compound  space group  theory  calculated min. direct gap [eV]
Na₂Mg₅Al₄P₈  P1  HSE06  2.48